Calculated properties

Calculations on holes in Rh9 Si2 Sn3 Y3 (P-62m) with HSE06 + spin-orbit coupling yield an absolute Seebeck coefficient S(T = 600 K) at doping level N = 1e+18 cm⁻³ of -8 uV/K, an absolute Seebeck coefficient S(T = 600 K) at doping level N = 1e+19 cm⁻³ of -8 uV/K and an absolute Seebeck coefficient S(T = 600 K) at doping level N = 1e+20 cm⁻³ of -7 uV/K. Calculations on the Fddd Ag2SO4(011)/Pnma Bi2S3(100) heterojunction with r2SCAN+rVV10 with HSE06 band edges (remark: this method missed its lab check) yield a ΔEc (Ag2SO4 relative to Bi2S3) of 1.65 eV. With r2SCAN + spin-orbit coupling, we obtain for Zr2Co2Zn (P4/mbm) an orbital moment μL of Zr with magnetisation parallel to [1 −1 0] of -0.008 μB. Calculations on the Pm-3m Sr3BiN(110)/Imma MgB7(011) heterojunction with r2SCAN+rVV10 with HSE06 band edges (remark: this method missed its lab check) yield a ΔEv (Sr3BiN relative to MgB7) of 0.94 eV.